Calculated properties

When a surface Hf atom (bonded to 5 F and 4 O; 2.1 Å below the surface's top heavy atom; one of 3 alike) of fluorinated monoclinic HfO$_{2}$($\bar{1}$11) surface (18.3 F/nm²) is calculated with r2SCAN+rVV10 (remark: the surface is metastable, as it has a lower form), the smallest bonded Hf–F distance is 1.89 Å, the Hf-F bond length (max) is 2.35 Å, the smallest bonded Hf–O distance is 2.14 Å and the Hf-O bond length (max) is 2.57 Å.